At the ωB97M-V/SMD//B3LYP-D4 with no outer waters level, aqueous [Co(C6H8N3O2)(H2O)3]⁺ (octahedral, quartet, ligand bound by 1 amine N, 1 carboxyl O and 1 ring N, protonated at ring N; ligand, in any protonation state: L-histidinate) shows a WBI(Co–O_carboxyl) of 0.19, a Co–N(ring) Wiberg bond index of 0.22, a Co–N(amino) WBI of 0.20, a Co–Ow Wiberg bond index (min) of 0.13 and a greatest Co–Ow Wiberg index among the water ligands of 0.15.